ωB97X-D3(BJ) predicts that gaseous SiH2ClBr⁻ (doublet, anion of: bromochlorosilane) has a H–Si–H angle of 108 deg.